{"compound": "reaction Rh(EtCp)(cod)* → Rh(cyclo[C(CHCH3)CHCHCHCH])(cod)* + H* on Rh(111) precovered with 10.2 H per nm²", "system": "1.57 nm² cell, cod: 1,5-cyclooctadiene", "method": "rev-vdW-DF2", "transition-state C–H bond length for the bond being broken [Å]": 1.44, "magnitude of the imaginary frequency at the transition state in the rigid-slab approximation [cm^-1]": 827, "net Bader charge of the adsorbate at the transition state [e]": 0.18, "ΔZPE‡ (forward) [eV]": -0.17}